Formula & Functional & Remark & Electron barrier from InAs into ZnTe [eV] \\
\hline
zinc-blende zinc telluride (100)/cubic indium arsenide (100) heterointerface, lattice match 3 & HSE06 hybrid DFT & this method missed its lab check & 1.94 \\